Calculated properties

1. MnAg5Au6 (Immm): r²SCAN Mn 3d partial density of states at the Fermi level per eV per Mn atom 0.30, Ag 4d partial density of states at the Fermi level per eV per Ag atom 0.042, Au 5d partial density of states at the Fermi level per eV per Au atom 0.088
2. ZrCu2As2 (P-3m1): r²SCAN Zr 4d partial density of states at the Fermi level per eV per Zr atom 0.32, Cu 3d partial density of states at the Fermi level per eV per Cu atom 0.044, As 4s partial density of states at the Fermi level per eV per As atom 0.003, As 4p partial density of states at the Fermi level per eV per As atom 0.083